First-principles data

## CrB-type ScSi
PET-OMat (a learned potential that was trained on PBE), at its own relaxed structure and not DFT's results
ΔE$_f$: -0.8 eV/atom